Simulation summary

| crystal | space group | case | functional | result | experiment |
|---|---|---|---|---|---|
| tetragonal Cs2Tl3I5Br2 | P4/mmm | - | r²SCAN | ion-clamped dielectric constant (r²SCAN) 5.31 | - |
| trigonal Cs2Zr(PO4)2 | P-3m1 | - | r²SCAN | mean atomic volume 19 Å3/atom | - |
| orthorhombic TlMnCl3 | Pnma | - | r2SCAN+U | net magnetization 0.0 μB/atom | - |
| orthorhombic Ba4Cu2ZnMoO10 | Fmm2 | - | HSE | calculated band gap 0.0 eV | - |
| orthorhombic TlCuMnS2 | Cccm | - | r²SCAN | net magnetization 0.0 μB/atom | - |
| TiSiAs | I4/mmm | - | r²SCAN | enthalpy of formation -0.6 eV/atom | - |
| cubic Li3La3Bi4 | I-43d | - | GGA-PBE | net magnetization 0.0 μB/atom | - |
| orthorhombic KRu2Ge2 | Fddd | - | r²SCAN | enthalpy of formation -0.1 eV/atom | - |
| tetragonal CsCoO2 | I-42d | - | HSE | calculated band gap 2.9 eV | - |
| orthorhombic CoSiP | Pmn21 | no spin | r²SCAN | density 5.07 g cm⁻³; cohesive energy of the solid 4.57 eV/atom; total DOS at the Fermi energy 0.34 per eV per atom | - |
| cubic Ni2TiAl | Fm-3m | - | r²SCAN | B0 181 GPa | - |
| orthorhombic HoNiSi | Pnma | - | r²SCAN | enthalpy of formation -0.9 eV/atom | - |
| monoclinic Cs2NaTaTe4 | C2 | - | G0W0 with the Bethe-Salpeter equation (from r2SCAN) | lowest G₀W₀-BSE excitation energy at Q = 0 2.07 eV; binding energy of the lowest-lying singlet exciton with one-shot GW energies 0.79 eV | - |
| orthorhombic K2TiS3 | Cmcm | - | r²SCAN | enthalpy of formation -1.6 eV/atom | - |
| tetragonal MnF3 | I41/a | - | a test of r2SCAN+U's magnetic order (no splitting calculated) | HSE06 mean altermagnetic band splitting 0.000 eV | - |
| tetragonal ZrCo2Si2 | I4/mmm | - | r²SCAN | B0 200 GPa; elastic shear modulus 125 GPa; Young's modulus 310 GPa | - |
| orthorhombic LiAg2I3 | Cmme | - | r2SCAN+rVV10 | density 5.36 g cm⁻³; energy above the convex hull of competing phases 20 meV/atom; cohesive energy of the solid 2.67 eV/atom | - |
| cubic SrNbO3 | - | - | HSE | net magnetization 0.0 μB/atom | - |
| hexagonal Dy2AuCd2Ge3 | P63/mmc | - | r²SCAN | mean atomic volume 22 Å3/atom | - |
| PaScC2 | I41/amd | - | r²SCAN | net magnetization 0.0 μB/atom | - |
| rhombohedral CaF2·6H2O | R-3 | - | r2SCAN+D3 | net magnetization 0.0 μB/atom | - |
| orthorhombic SrNi5Sn3 | Cmcm | - | r²SCAN | mean atomic volume 18 Å3/atom | - |
| orthorhombic Y2Ir2In | Cmmm | - | r²SCAN | density 10.00 g cm⁻³; cohesive energy of the solid 5.75 eV/atom; total DOS at the Fermi energy 0.59 per eV per atom | - |
| Co3TiO5 | C2 | - | r2SCAN+U | site magnetic moment (max.) 2.62 μ_B; saturation magnetization 0.75 T; E(lowest non-FM order) − E(FM) -19 meV per magnetic atom | - |
| tetragonal LiTi4O5 | I4/m | - | r²SCAN | enthalpy of formation -2.7 eV/atom | - |
| chalcopyrite InGaP2 | I-42d | - | r2SCAN+rVV10 | density 4.53 g cm⁻³; energy above the convex hull of competing phases 11 meV/atom; cohesive energy of the solid 3.62 eV/atom | - |
| orthorhombic MoCoB | Pnma | compare: mixture | PBEsol against the same mixture | ΔE vs. competing-phase mixture (PBEsol) -46 meV/atom | - |
| Fr5Cu4O9 | Immm | - | r²SCAN | enthalpy of formation -1.0 eV/atom | - |
| monoclinic ZnCrWO7 | P21 | - | r²SCAN | B0 23 GPa | - |
| Ti2AgAl | P4/mmm | - | optB86b-vdW | mean atomic volume 16 Å3/atom | - |
| CaCu5-type YNi5 | - | - | r²SCAN | density 7.99 g cm⁻³; energy above the convex hull of competing phases -33 meV/atom; cohesive energy of the solid 4.84 eV/atom; total DOS at the Fermi energy 0.71 per eV per atom | density = 7.76 g/cm³ (CaCu5 type, X-ray density from lattice constants) |
| monoclinic IrBi4TeI | C2/m | - | r2SCAN+D4 | enthalpy of formation -0.2 eV/atom | - |